Within DFT (PBEsol), rhombohedral AuSnBi (R3) is found to have a theoretical band gap of 0.00 eV.
Within BEEF-vdW, hexagonal Sr5Ca (P-62m) is found to have a theoretical band gap of 0.00 eV.
The (10-10) surface of Rh2Pt7 (P-31m) (4.1 Å film) was studied in DFT (PBEsol), where its theoretical band gap equals 0.00 eV.
Within LDA (VWN), CoAl2 (Fm-3m) is found to have a theoretical band gap of 0.00 eV.
Within HSE12s, triclinic Cu4TeSeS2 (P1) is found to have a theoretical band gap of 0.00 eV.
A (10-10) surface slab of Sc3RuPt2 (film thickness ~12 Å, {211}-oriented with respect to the parent cubic axes, Cu in place of the outermost Pt) was studied in DFT (PBEsol), where its theoretical band gap equals 0.00 eV.
The (11-20) surface of trigonal InAl3As4 (P3m1) (6.1 Å thick film) was studied in hybrid DFT (HSE06), where its theoretical band gap equals 1.65 eV.
The (010) surface of orthorhombic Sr3Al2Ge2 (Immm) (9.6 Å thick film) was studied in HISS, where its theoretical band gap equals 0.00 eV.